DFT results

C1 Si5 Sn2 (Pm) / DFT-r2SCAN / electronic density of states near the Fermi level (within about 0.4 eV): 0.197 states/eV per atom
Co4 Fe1 Ir1 (Pmmm) / DFT-PBEsol (remark: not the ground state) / volume per atom: 11.2 Å³/atom
C1 La1 Zn1 (C2/m), Ni$_\text{Zn}$, 1 of 8 replaced / HSEsol / electronic density of states near the Fermi level (within about 0.4 eV): 0.570 states/eV per atom
Ag1 Au4 Ba2 Zn3 (C222), Sr$_\text{Ba}$, 1 of 6 replaced / SG4 / electronic density of states near the Fermi level (within about 0.4 eV): 0.410 states/eV per atom
Bi1 Fr1 Na2, (010)-oriented film, roughly 8 angstroms thick, using the ordered phase's crystallographic axes, outermost sodium atoms replaced by potassium / DFT-HSE06 / electron affinity χ: 1.66 eV
Mg4Ag3Sn (R-3m) / DFT-r2SCAN / electronic density of states near the Fermi level (within about 0.4 eV): 0.259 states/eV per atom
In1 Lu1 N5 Sc2 Y1 (C2) / DFT-PBEsol (remark: doubtful) / electron band mass: 0.31 m0
BeIn2GeN4 (I-42m) / EV93 / calculated bandgap energy: 1.10 eV
chalcopyrite MgSiP$_{2}$ (I-42d), Nb$_\text{Si}$, 1 of 10 replaced / PET-OMat-S (machine-learned potential) / energy of substitution: 0.93 eV
Ca2SnO4 (Imma), Bi substituting for Sn, 1 in 4 / DFT-PBEsol (remark: doubtful) / total spin moment per cell: 0.330 μB / maximum site-projected spin moment: 0.047 μB
Sc2MnRh3 (Cmmm) / PBEsol+DMFT / largest long-lived d-shell local moment in the paramagnetic state: 3.994 μB / largest unscreened (instantaneous) d-shell local moment: 4.090 μB
Ni1 Si1 Ti1 (P-62m), (10-10) slab, slab thickness = 5.2 Å / DFT-PBEsol / work function: 3.66 eV